Formula; Space group; Method; Lowest zone-center optical phonon frequency (negative if imaginary) [cm-1]
InBN2; P-6m2; DFT (LDA); -290.2